RuRe3ZrCe (P-3m1, #164), (0001) slab / PBE / surface formation energy 1.72 J/m²
double perovskite YBa2SbO6 / PET-OMat, on slabs that it relaxed and DFT didn't / area-weighted surface energy ⟨γ⟩ from the Wulff construction (MLIP-relaxed slabs, no DFT relaxation) 1.03 J/m² / Wulff area fraction of the predominant crystal form, from slabs optimized solely with a machine-learned interatomic potential 50 % / flatness of the Wulff construction from ML-relaxed slabs without DFT relaxation 1 / equilibrium morphology elongation from slabs optimized solely with a machine-learned force field 1 / sphericity Ψ of the Wulff construction from MLIP-relaxed slabs without DFT relaxation 0.92
full-Heusler VCo2Si / a learned potential, in random cells that it relaxed and DFT didn't / ordering energy from a machine-learned potential 100 meV atom⁻¹
α-sodium aluminum dioxide (R-3m, #166) / r2SCAN / ρ 3.63 g/cm^3 / E_hull (compound itself excluded from the hull) 28 meV atom⁻¹ / cohesive energy per atom 5.37 eV/atom; vs experiment: density = 3.61 g/cm³ (α-NaFeO2 type, high-pressure form, synthesised at 110 kbar and 900 C)
⅔ CN + ⅓ CH3 on the Si face of 3C-SiC(111) at −3% strain / LDA (remark: counted from the hydrogen-terminated face) / change in surface stress (Δf) -4.60 N/m
CsLuO2 (Pna21) / r2SCAN+rVV10 / total magnetic moment per atom 0.00 Bohr magnetons per atom
m-HfO2 with 1 C, 1 F and 3 H added and 1 O removed (configuration 469900) / PBEsol / E_rel (start = 0) -3.15 eV
⅓ CH3 + ⅓ OH + ⅓ SiH3 on Si(111) at −3% strain / LDA / surface grafting energy -0.198 eV per site
LaCsSiS4 (Pnma, #62) / HSE06 / calculated electronic band gap 3.79 eV
IrKP (P4/nmm, #129), (001) slab / r2SCAN+rVV10 / surface formation energy 0.21 J/m²
Pt2IrTi (P4/nmm, #129) / r2SCAN / atomic volume 14.9 Å^3/atom
PdSr2O3 (Immm, #71) / r2SCAN / compression modulus 110 GPa
barium imide (I4mm, #107) / r2SCAN+rVV10 / ΔEf -0.79 eV/atom; vs experiment: BaNH (Fm-3m): formation enthalpy = -225 kJ/mol (298 K)
In3La (Pm-3m, #221), (111) slab / r2SCAN+rVV10 / surface formation energy 0.91 J/m²
β-KSiH3 (Pnma) / an estimate of the light of Eu²⁺ (r2SCAN+U ΔSCF and a learned potential's force constants for a structure that it relaxed and DFT didn't) / estimated ΔE_Stokes(Eu²⁺) 0.60 eV / estimated Eu²⁺ emission bandwidth at 300 K 332 meV
RuP (Pnma) / r2SCAN / maximum local magnetic moment 0.25 μB / μ0M 0.00 T / absolute spin polarisation at the Fermi level 0.0 % / E(lowest non-FM order) − E(FM) -8 meV per magnetic atom